Simulation summary

formula & space group & theory & result \\
\hline
tetragonal SnCdSb$_{2}$ & I$\bar{4}$2d & r2SCAN+rVV10 & cadmium phonon band centre 96 cm-1; tin phonon band centre 124 cm-1; antimony phonon band centre 119 cm-1 \\
SrZnSbF & P4/nmm & r²SCAN & strontium phonon band centre 115 cm-1; zinc phonon band centre 117 cm-1; antimony phonon band centre 111 cm-1; fluorine phonon band centre 231 cm-1 \\
monoclinic TiGeSi & C2/c & r²SCAN & titanium phonon band centre 258 cm-1; germanium phonon band centre 170 cm-1; silicon phonon band centre 262 cm-1 \\
BaMnAlF7 & C2/c & r2SCAN+U & barium phonon band centre 95 cm-1; manganese phonon band centre 189 cm-1; aluminum phonon band centre 465 cm-1; fluorine phonon band centre 301 cm-1 \\
Pd5B2 & C2/c & r²SCAN & palladium phonon band centre 144 cm-1; boron phonon band centre 399 cm-1 \\
trigonal CrZnKF$_{6}$ & P$\bar{3}$1c & r2SCAN+U & potassium phonon band centre 128 cm-1; zinc phonon band centre 186 cm-1; chromium phonon band centre 338 cm-1; fluorine phonon band centre 301 cm-1 \\
BaGa2SiO6 & C2/c & r²SCAN & barium phonon band centre 103 cm-1; gallium phonon band centre 248 cm-1; silicon phonon band centre 608 cm-1; oxygen phonon band centre 467 cm-1 \\
Ba2PO3N & Pnma & r²SCAN & barium phonon band centre 100 cm-1; phosphorus phonon band centre 599 cm-1; oxygen phonon band centre 434 cm-1; nitrogen phonon band centre 520 cm-1 \\
alpha-strontium metatantalate & - & r²SCAN & strontium phonon band centre 139 cm-1; tantalum phonon band centre 180 cm-1; oxygen phonon band centre 449 cm-1 \\
trigonal CrHoTeO$_{6}$ & P$\bar{3}$1c & r2SCAN+U & holmium phonon band centre 125 cm-1; chromium phonon band centre 333 cm-1; tellurium phonon band centre 263 cm-1; oxygen phonon band centre 474 cm-1 \\
skutterudite cobalt triphosphide & - & r²SCAN & cobalt phonon band centre 298 cm-1; phosphorus phonon band centre 348 cm-1 \\
zircon terbium vanadate & - & r²SCAN & terbium phonon band centre 137 cm-1; vanadium phonon band centre 434 cm-1; oxygen phonon band centre 435 cm-1 \\
cubic CoVSi & F$\bar{4}$3m & r²SCAN & vanadium phonon band centre 272 cm-1; cobalt phonon band centre 264 cm-1; silicon phonon band centre 344 cm-1 \\
Mg6NiO8 & Fm-3m & r2SCAN+U & magnesium phonon band centre 351 cm-1; nickel phonon band centre 375 cm-1; oxygen phonon band centre 473 cm-1 \\
orthorhombic IrMg$_{2}$BiO$_{8}$ & Cmmm & r²SCAN & average phonon frequency ⟨ω⟩ 380 cm-1; θ$_{D}$ (from mean phonon frequency) 729 K; largest gap in the phonon spectrum 36 cm-1; vibrational zero-point energy 70.7 meV atom⁻¹; constant-volume specific heat capacity at 298 K 0.385 J/g·K \\
Ga2SbP & P-4m2 & r2SCAN+rVV10 & gallium phonon band centre 171 cm-1; antimony phonon band centre 141 cm-1; phosphorus phonon band centre 289 cm-1 \\
CsMnAs & P4/nmm & r2SCAN+rVV10 & cesium phonon band centre 67 cm-1; manganese phonon band centre 161 cm-1; arsenic phonon band centre 144 cm-1 \\
orthorhombic dimanganese boride & Fddd & r²SCAN & manganese phonon band centre 265 cm-1; boron phonon band centre 514 cm-1 \\
rhombohedral Bi$_{2}$SrLi$_{4}$ & R$\bar{3}$m & r²SCAN & lithium phonon band centre 278 cm-1; strontium phonon band centre 93 cm-1; bismuth phonon band centre 67 cm-1 \\
hexagonal PrCoC$_{6}$N$_{6}$ & P6$_{3}$/mmc & r²SCAN & praseodymium phonon band centre 141 cm-1; cobalt phonon band centre 356 cm-1; carbon phonon band centre 743 cm-1; nitrogen phonon band centre 528 cm-1 \\
trigonal Ta$_{2}$Zn$_{4}$O$_{9}$ & P$\bar{3}$c1 & r²SCAN & zinc phonon band centre 167 cm-1; tantalum phonon band centre 178 cm-1; oxygen phonon band centre 442 cm-1 \\
orthorhombic UScS$_{3}$ & Cmcm & r²SCAN & scandium phonon band centre 211 cm-1; uranium phonon band centre 85 cm-1; sulfur phonon band centre 238 cm-1 \\
monoclinic Sn$_{3}$Zn$_{2}$O$_{8}$ & C2/m & r²SCAN & zinc phonon band centre 181 cm-1; tin phonon band centre 207 cm-1; oxygen phonon band centre 462 cm-1 \\
monoclinic Ga$_{3}$CsS$_{5}$ & P2$_{1}$/c & r2SCAN+rVV10 & cesium phonon band centre 53 cm-1; gallium phonon band centre 184 cm-1; sulfur phonon band centre 252 cm-1 \\